DFT results

compound & space group & method & incompressibility [GPa] \\
\hline
hexagonal barium gadolinium zinc germanide BaGdZn2Ge2 & P6_3/mmc, No. 194 & r²SCAN & 63 \\